When a Ga atom (neighbours O at 1.83, 1.85, 1.88 and 2.00 Å; nearest metal Zn at 3.10 Å; 2.0 Å from the defect) at an O vacancy (charge +2; the missing O was bonded to 1 Ga and 3 Zn; nearest metals Ga at 2.0 Å, Zn at 2.1 Å, Zn at 2.7 Å, Zn at 2.8 Å and Ga at 3.4 Å) in In-Ga-Zn oxide (amorphous, 1:3:6 metal atomic ratio) is calculated with HSE06 ΔSCF on r²SCAN geometries (remark: not checked against measurements; a learned potential made the glass; without the cell's charged background, about 0.2 eV higher per unit of positive charge), the ΔBE(Ga 2p) relative to the Ga mean in the defect-free film is 0.70 eV.

We ran HSE06 ΔSCF on r²SCAN geometries on a Ga atom (neighbours O at 1.87, 1.89, 1.96, 1.97 and 2.03 Å; nearest metal Ga at 2.97 Å; 3.92 Å from the defect) at an O vacancy (charge +2; the missing O was bonded to 3 Ga; nearest metals Ga at 2.1 Å, Ga at 2.4 Å, Ga at 3.0 Å, Ga at 3.1 Å and Ga at 3.6 Å) in a-In-Ga-O (cation ratio In:Ga = 1:5) (remark: not checked against measurements; a learned potential made the glass; includes a lasting rearrangement of the glass; without the cell's charged background, about 0.2 eV higher per unit of positive charge) and found that its ΔBE(Ga 2p) relative to the Ga mean in the defect-free film is -0.39 eV.